Calculated properties

Formula & Space group & Case & Theory & Result \\
\hline
rhombohedral ordered Hg$_{0.75}$Zn$_{0.25}$Se & No. 160 & +2% biaxial strain parallel to (11$\bar{2}$0), zero out-of-plane strain & r2SCAN+D4 & energy relative to the unstrained cell 8.203 meV/atom; mean in-plane stress, positive in tension 2.292 GPa \\
Hg₅SSeTe₃ & R3m & uniaxial strain ε = -1% along [0001] & DFT-LDA & energy relative to the unstrained cell 0.568 meV/atom; uniaxial stress, positive in tension -0.589 GPa \\
TiSi3C4 & Amm2 & +1.5% uniaxial strain along [010] & GGA-PBEsol & energy relative to the unstrained cell 2.105 meV/atom; uniaxial stress, positive in tension 4.202 GPa \\
LiRhS2 & P-3m1 & +1.5% shear strain between [0001] and [1-100] & r2SCAN+D3(BJ) & energy relative to the unstrained cell 0.409 meV/atom; shear stress 0.568 GPa \\
trigonal GaPbIO$_6$ & No. 149 & +1% biaxial strain parallel to (0001), zero out-of-plane strain & MACE-MPA-0 (machine-learned potential) & energy relative to the unstrained cell 2.377 meV/atom; mean in-plane stress, positive in tension 2.562 GPa \\
rocksalt zirconium nitride & No. 225 & (111) plane strained biaxially by -2.4% & MACE-MPA-0 (machine-learned potential) & energy relative to the unstrained cell 18.23 meV/atom; mean in-plane stress, positive in tension -10.23 GPa \\
rhombohedral CoPtF$_6$ & No. 148 & (10$\bar{1}$0) plane strained biaxially by -1.6% & SevenNet-l3i5 (machine-learned potential) & energy relative to the unstrained cell 1.365 meV/atom; mean in-plane stress, positive in tension -1.032 GPa \\
monoclinic BeCu$_2$BrCl$_3$ & No. 8 & (010) plane strained biaxially by -0.8% & GGA-PBEsol & energy relative to the unstrained cell 0.442 meV/atom; mean in-plane stress, positive in tension -0.439 GPa \\
rhombohedral SbAsN$_6$ & No. 146 & uniaxially strained by +1% along [11$\bar{2}$0] & PET-OMAD-S (machine-learned potential) & energy relative to the unstrained cell 0.208 meV/atom; uniaxial stress, positive in tension 0.737 GPa \\
monoclinic Ag$_2$Ga$_2$S$_3$Te & No. 5 & (010) plane strained biaxially by +1.5% & r²SCAN & energy relative to the unstrained cell 2.053 meV/atom; mean in-plane stress, positive in tension 0.926 GPa \\
trigonal LiTlZrF$_6$ & No. 149 & +3% biaxial strain parallel to (0001), zero out-of-plane strain & AM05 & energy relative to the unstrained cell 6.388 meV/atom; mean in-plane stress, positive in tension 1.733 GPa \\
orthorhombic ordered In$_{0.5}$Al$_{0.5}$N & No. 31 & uniaxially strained by +1.6% along [010] & r²SCAN & energy relative to the unstrained cell 2.483 meV/atom; uniaxial stress, positive in tension 4.031 GPa \\